crystal, system, functional, remark, result
"hydroxylated (0001) surface of α-Al2O3, with 15.3 nm⁻² bridging OH", "one impact of a neutral 25 eV Ar atom, incident along the normal, aimed at a point 0.1 Å from the highest Al atom, on a line that passes 1.63 Å from H 0.8 Å above the top and 1.67 Å from H 0.8 Å above the top, slab at 0 K, depths below the host's highest atom, negative above it", r2SCAN molecular dynamics, "one trajectory, not a mean", instantaneous depth of the bombarding particle 1.2 fs into the trajectory -3.32 Å; instantaneous depth of the bombarding particle 7.1 fs into the trajectory -2.67 Å; instantaneous depth of the bombarding particle 13 fs into the trajectory -2.03 Å; instantaneous depth of the bombarding particle 19 fs into the trajectory -1.40 Å; instantaneous depth of the bombarding particle 27 fs into the trajectory -0.75 Å; instantaneous depth of the bombarding particle 30 fs into the trajectory -0.60 Å
F- and NH-containing amorphous Si3N4 after atomic rearrangement, "one impact of a neutral 5 eV H atom, incident along the normal, on a line that passes 1.77 Å from H 0.7 Å above the top and 1.30 Å from N at the top, slab at 0 K, depths below the host's highest atom, negative above it", r2SCAN molecular dynamics, "one trajectory, not a mean; a learned potential made the glass", instantaneous depth of the bombarding particle 12.4 fs into the trajectory 0.37 Å; instantaneous depth of the bombarding particle 14.7 fs into the trajectory 0.45 Å; instantaneous depth of the bombarding particle 19.4 fs into the trajectory 0.30 Å; instantaneous depth of the bombarding particle 26 fs into the trajectory -0.10 Å; instantaneous depth of the bombarding particle 33.1 fs into the trajectory -1.04 Å; instantaneous depth of the bombarding particle 37.5 fs into the trajectory -1.92 Å
clean MgO(100), "one impact of a neutral 25 eV Ar atom, incident along the normal, on a line that passes 0.62 Å from O at the top and 1.48 Å from Mg at the top, slab at 0 K, depths below the host's highest atom, negative above it", r2SCAN molecular dynamics, "one trajectory, not a mean", instantaneous depth of the bombarding particle 84.4 fs into the trajectory -0.49 Å; instantaneous depth of the bombarding particle 122.9 fs into the trajectory -1.75 Å; instantaneous depth of the bombarding particle 136.2 fs into the trajectory -2.41 Å; instantaneous depth of the bombarding particle 148.5 fs into the trajectory -3.06 Å; instantaneous depth of the bombarding particle 172.2 fs into the trajectory -4.35 Å
"initially bare TiN(100), after adding 8.4 O per nm²", "one impact of a neutral 25 eV Ar atom, incident along the normal, on a line that passes 1.91 Å from O 0.2 Å above the top and 0.89 Å from N 2.0 Å below the top, slab at 0 K, depths below the host's highest atom, negative above it", r2SCAN molecular dynamics, "one trajectory, not a mean", instantaneous depth of the bombarding particle 39.2 fs into the trajectory 0.87 Å; instantaneous depth of the bombarding particle 129 fs into the trajectory 0.25 Å; instantaneous depth of the bombarding particle 208.9 fs into the trajectory -1.03 Å; instantaneous depth of the bombarding particle 258.9 fs into the trajectory -2.06 Å; instantaneous depth of the bombarding particle 334.5 fs into the trajectory -3.73 Å
clean amorphous InGaZnO4 surface, "one impact of a neutral 25 eV Ar atom, incident along the normal, on a line that passes 0.86 Å from O 2.0 Å below the top and 1.02 Å from Zn 2.0 Å below the top, slab at 0 K, depths below the host's highest atom, negative above it", r2SCAN molecular dynamics, "one trajectory, not a mean; a learned potential made the glass", instantaneous depth of the bombarding particle 70.7 fs into the trajectory 0.43 Å; instantaneous depth of the bombarding particle 88.7 fs into the trajectory -0.12 Å; instantaneous depth of the bombarding particle 106.7 fs into the trajectory -0.69 Å; instantaneous depth of the bombarding particle 124.7 fs into the trajectory -1.26 Å; instantaneous depth of the bombarding particle 142.5 fs into the trajectory -1.82 Å
clean (100)-oriented tungsten surface, "one impact of a neutral 25 eV He atom, incident along the normal, on a line that passes 1.86 Å from W at the top and 1.91 Å from W at the top, slab at 0 K, depths below the host's highest atom, negative above it", r2SCAN molecular dynamics, "one trajectory, not a mean", instantaneous depth of the bombarding particle 12.3 fs into the trajectory 0.90 Å; instantaneous depth of the bombarding particle 14.8 fs into the trajectory 1.39 Å; instantaneous depth of the bombarding particle 38.7 fs into the trajectory 6.99 Å; instantaneous depth of the bombarding particle 49.2 fs into the trajectory 5.82 Å; instantaneous depth of the bombarding particle 91.6 fs into the trajectory 2.33 Å; instantaneous depth of the bombarding particle 149.1 fs into the trajectory 8.48 Å
a-SiO2 with 1.4 free OH/nm², "one impact of a neutral 25 eV O atom, incident along the normal, on a line that passes 0.34 Å from O 0.6 Å below the top and 1.46 Å from Si 1.2 Å below the top, slab at 0 K, at the moment of the greatest force on the projectile", r2SCAN molecular dynamics, "the slab is thin for this impact; one trajectory, not a mean; a learned potential made the glass", projectile depth below the topmost host atom (negative if above) -0.17 Å
"GaN(0001), with three Cl for every four top Ga atoms", "one impact of a neutral 35 eV Ar atom, incident along the normal, aimed at a point 0.1 Å from the highest atom, which is Cl, on a line that passes 0.13 Å from Cl 2.1 Å above the top and 0.40 Å from Ga at the top, slab at 0 K, depths below the host's highest atom, negative above it", r2SCAN molecular dynamics, "one trajectory, not a mean", instantaneous depth of the bombarding particle 51.2 fs into the trajectory -3.49 Å; instantaneous depth of the bombarding particle 70.5 fs into the trajectory -3.99 Å; instantaneous depth of the bombarding particle 91.2 fs into the trajectory -4.55 Å; instantaneous depth of the bombarding particle 110.8 fs into the trajectory -5.10 Å; instantaneous depth of the bombarding particle 130.5 fs into the trajectory -5.65 Å
monolayer MoS2, "one impact of a neutral 25 eV F atom, incident along the normal, on a line that passes 1.44 Å from S at the top and 1.89 Å from S at the top, slab at 0 K, depths below the host's highest atom, negative above it", r2SCAN molecular dynamics, "one trajectory, not a mean", instantaneous depth of the bombarding particle 25.6 fs into the trajectory 0.85 Å; instantaneous depth of the bombarding particle 34.8 fs into the trajectory 2.01 Å; instantaneous depth of the bombarding particle 45.3 fs into the trajectory 3.21 Å; instantaneous depth of the bombarding particle 60.6 fs into the trajectory 5.08 Å; instantaneous depth of the bombarding particle 70.8 fs into the trajectory 6.32 Å
monoclinic HfO2(-111) hydroxylated with 2.3 nm⁻² terminal OH and 2.3 nm⁻² bridging OH, "one impact of a neutral 50 eV Ar atom, incident along the normal, aimed at a point 0.1 Å from the highest Hf atom, on a line that passes 1.78 Å from O 0.7 Å below the top and 0.10 Å from Hf 1.7 Å below the top, slab at 0 K, depths below the host's highest atom, negative above it", r2SCAN molecular dynamics, "the pseudopotentials make the closest collision's repulsion too high; one trajectory, not a mean", instantaneous depth of the bombarding particle 26.7 fs into the trajectory 0.27 Å; instantaneous depth of the bombarding particle 34.1 fs into the trajectory -0.42 Å; instantaneous depth of the bombarding particle 40.5 fs into the trajectory -1.06 Å; instantaneous depth of the bombarding particle 46.9 fs into the trajectory -1.70 Å
H-Si(100)(2×1) with one Si-H bond on each dimer atom, "one impact of a neutral 5 eV H atom, incident along the normal, on a line that passes 1.92 Å from Si 1.2 Å below the top and 0.14 Å from Si 2.5 Å below the top, slab at 0 K, depths below the host's highest atom, negative above it", r2SCAN molecular dynamics, "one trajectory, not a mean", instantaneous depth of the bombarding particle 12.9 fs into the trajectory 1.46 Å; instantaneous depth of the bombarding particle 13.2 fs into the trajectory 1.47 Å; instantaneous depth of the bombarding particle 18 fs into the trajectory 0.33 Å; instantaneous depth of the bombarding particle 24.4 fs into the trajectory -1.37 Å; instantaneous depth of the bombarding particle 31.1 fs into the trajectory -3.10 Å; instantaneous depth of the bombarding particle 35.6 fs into the trajectory -4.26 Å
monolayer WSe2, "one impact of a neutral 15 eV Ar atom, incident along the normal, aimed at a point 0.1 Å from the highest W atom, on a line that passes 1.84 Å from Se at the top and 1.87 Å from Se at the top, slab at 0 K, depths below the host's highest atom, negative above it", r2SCAN molecular dynamics, "one trajectory, not a mean", instantaneous depth of the bombarding particle 65 fs into the trajectory -1.23 Å; instantaneous depth of the bombarding particle 79.5 fs into the trajectory -1.89 Å; instantaneous depth of the bombarding particle 92.7 fs into the trajectory -2.54 Å; instantaneous depth of the bombarding particle 105.7 fs into the trajectory -3.19 Å
"Mo(110)-(2×1)-O, 0.5 ML O in threefold hollow sites", "one impact of a neutral 15 eV Ar atom, incident along the normal, aimed at a point 0.1 Å from the middle of the widest gap between the top atoms, on a line that passes 1.57 Å from Mo 0.1 Å below the top and 1.60 Å from Mo 0.1 Å below the top, slab at 0 K, depths below the host's highest atom, negative above it", r2SCAN molecular dynamics, "one trajectory, not a mean", instantaneous depth of the bombarding particle 57.1 fs into the trajectory -0.77 Å; instantaneous depth of the bombarding particle 78.1 fs into the trajectory -1.36 Å; instantaneous depth of the bombarding particle 96.1 fs into the trajectory -2.04 Å; instantaneous depth of the bombarding particle 111.1 fs into the trajectory -2.64 Å; instantaneous depth of the bombarding particle 126.1 fs into the trajectory -3.25 Å; instantaneous depth of the bombarding particle 141.1 fs into the trajectory -3.86 Å
adsorbate-free Si0.5Ge0.5(100) with p(2×2) dimer buckling, "one impact of a neutral 5 eV H atom, incident along the normal, aimed at a point 0.1 Å from the highest Si atom, on a line that passes 0.10 Å from Si 0.9 Å below the top and 1.97 Å from Ge 3.1 Å below the top, slab at 0 K, depths below the host's highest atom, negative above it", r2SCAN molecular dynamics, "one trajectory, not a mean", instantaneous depth of the bombarding particle 11 fs into the trajectory -1.06 Å; instantaneous depth of the bombarding particle 13 fs into the trajectory -1.65 Å